perovskite phase of KTaO₃, epitaxial (001) film, -1% in-plane biaxial strain, P4mm symmetry, axes apc ≤ bpc | PBEsol on r2SCAN+rVV10 geometries (remark: not checked against measurements) | average Born effective charge of K along the a axis 1.16 e | average Born effective charge of K along the b axis 1.16 e | mean Born effective charge Z*cc of K 1.15 e | average Born effective charge of Ta along the a axis 8.73 e | average Born effective charge of Ta along the b axis 8.73 e | mean Born effective charge Z*cc of Ta 8.38 e